Calculated properties

1. VRuRh in P6$_{3}$/mmc: DFT-r2SCAN V$_{zz}$(V) 3.61 ×10²¹ V/m², EFG asymmetry parameter η at the V site 0.00, absolute value of the nuclear quadrupole coupling constant of vanadium 4.54 MHz, highest nuclear quadrupole resonance frequency of vanadium 0.973 MHz, V$_{zz}$(Ru) 1.03 ×10²¹ V/m², EFG asymmetry parameter η at the Ru site 0.00